Computed values

hydroxylated monoclinic HfO$_{2}$(-111) surface (2.3 terminal OH/nm², 2.3 bridging OH/nm²), Hf atom (bonded to O and 11 C, and to O of the surface) of intact adsorbed Hf(MeCp)2Me(OMe), coverage 0.76 per nm² / r2SCAN ΔSCF on r2SCAN+rVV10 geometries (remark: not checked against measurements; less sure for a transition metal in a compound) / core-level Hf 4f7/2 binding-energy shift (relative to Hf bonded to O and 11 C in gaseous Hf(MeCp)2Me(OMe)): 0.23 eV / initial-state part of the Hf 4f7/2 shift (relative to Hf bonded to O and 11 C in gaseous Hf(MeCp)2Me(OMe)): 1.24 eV / final-state (screening) part of the Hf 4f7/2 shift (relative to Hf bonded to O and 11 C in gaseous Hf(MeCp)2Me(OMe)): -1.01 eV